With DD-PBE0 on HSE06 geometries, we obtain for Zn on Al's site next to a vacancy of Al in α-Al2O3 (R-3c) (charge -1, spin 3/2, about C1 symmetry, nucleus: O with 2 Al at 1.85 to 1.91 Å and 1 Zn at 2.14 Å, 3.12 Å from the atom with the most spin) (remark: the ground state is unsure) a ¹⁷O Fermi contact term of -17.8 MHz, an anisotropic ¹⁷O hyperfine coupling constant b (A∥ = a + 2b) of -40.6 MHz, a nuclear quadrupole coupling constant of ¹⁷O of -14.7 MHz and a net unpaired spin inside the atomic Voronoi polyhedron of 0.802 electrons.